First-principles data

diamond cubic Si (Fd-3m), Al on Si's site next to interstitial Co, charge 0, spin 1, about C3v symmetry, nucleus: Si with 4 Si at 2.35 to 2.36 Å, 4.53 Å from the atom with the most spin, mean of 3 alike; DD-PBE0 on HSE06 geometries; net spin on the atom (in its Voronoi cell): 0.007 electrons